{"formula": "grossular (Ca₃Al₂Si₃O₁₂)", "xc": "revPBE", "static k value": 10.1, "experiment": "static permittivity 8.53 (grossular, 298 K)"}